Compound	Case	Method	Remark	net Ir GPC at 300 °C [atoms/nm²]
thermal ALD of Ir on Ir(111) from IrCl3, then O2, then CH3OH	doses: 10 Pa for 2 s then 100 Pa for 10 s then 100 Pa for 10 s, with 5 s purges	a mean-field microkinetic model on rev-vdW-DF2 (worse than guessing on published processes)	this model missed its lab check; by-products leave only because the model's crowding weakens their binding; unlimited, CVD-like growth from an endless supply of gas, with solid IrO2 favoured; growth may be false, as a reactant would probably just condense	13